{"compound": "WSnO5", "space_group": "Pmc2_1, #26", "method": "PBE+U", "remark": "doubtful", "harmonic mean of the directional hole effective masses [m0]": 3.709}
{"compound": "MoSnTeO8", "space_group": "P3m1, #156", "method": "PBE+D3(BJ)", "remark": "doubtful", "harmonic mean of the directional hole effective masses [m0]": 3.447}